First-principles data

Q: What does TM give for FeCoPtNi$_5$ (Pmm2)?
A: The net magnetization is 1.0 μB/atom.

Q: What does HSE06 hybrid DFT give for VCu$_8$ (I4/mmm) (with the lattice vectors of VRh$_8$)?
A: The net magnetization is 0.4 μB/atom.

Task: estimate the AM05 result for Mn$_2$Pd$_3$Ni (C2/m) (ε_[010] = -0.8%, uniaxial).
Answer: net magnetization 1.5 μB/atom

Q: What does GGA-PBEsol give for V2ReS3Se3 (Cm, No. 8) (at the lattice parameters of Mo2ReS3Se3)?
A: The net magnetization is 0.1 μB/atom.

Task: estimate the SOGGA result for CoPt$_4$ (R$\bar{3}$m) (magnetic moments in a 120° spiral).
Answer: net magnetization 0.0 μB/atom

Q: What does GGA-PBEsol give for MnFeZrGe2 (I-4m2, No. 119) (+2% (110) biaxial strain)?
A: The net magnetization is 0.8 μB/atom.

Task: estimate the GGA-PBEsol result for Sc$_3$Fe$_2$Mn$_6$Ni (R$\bar{3}$m).
Answer: net magnetization 0.4 μB/atom

Q: What does HSE06 hybrid DFT give for Mn$_2$PtPdNi$_2$ (P4/mmm) (pressurized to 4 GPa)?
A: The net magnetization is 1.8 μB/atom.